| Formula | Space group | Functional | Frequency of the softest zone-centre optic mode with a machine-learning interatomic potential (negative when imaginary) [cm-1] | Highest zone-centre mode wavenumber from an ML force field neglecting LO/TO splitting [cm-1] | Lowest phonon frequency at cell-doubling wavevectors from a machine-learning potential (negative if imaginary) [cm-1] | Imaginary soft-mode frequency from an ML potential (most negative value, 0 if none) [cm-1] | MLIP maximum phonon frequency [cm-1] | ⟨ω_ph⟩ (ML potential) [cm-1] |
|---|---|---|---|---|---|---|---|---|
| AgLiCl2 | No. 186 | PET-MAD, harmonic (on a structure that the potential relaxed and DFT didn't) | 35 | 361 | 20 | 0 | 361 | 139 |